DFT results

* beta-SiC, scandium-for-silicon substitution, 3C polytype, charge 0, spin 1/2, about C3v symmetry, nucleus: Si with 4 C at 1.84 to 1.90 Å, 3.86 Å from the atom with the most spin, mean of 6 alike: PBEsol on HSE06 geometries (remark: the isotropic part lacks core polarization) A$_{iso}$(²⁹Si) 0.84 MHz, ²⁹Si dipolar hyperfine coupling T (A∥ = a$_{iso}$ + 2T) -0.27 MHz